Calculated properties

Compound; Space group; Case; Theory; Cutoff frequency for 50% of the phonon heat transport in 100 nm grains [cm⁻¹]; Cutoff frequency for 90% of the phonon heat transport in 100 nm grains [cm⁻¹]
tetragonal YPS4 (yttrium thiophosphate); I41/acd; calculated at 300 K; r²SCAN; 42; 104
orthorhombic MgFeGeO4; Imma; calculated at 300 K; r²SCAN+U; 122; 281
langasite-type strontium tantalum gallium silicate; -; calculated at 600 K; r²SCAN; 55; 315
monoclinic PtSeS; C2/m; calculated at 600 K; r²SCAN+rVV10; 75; 138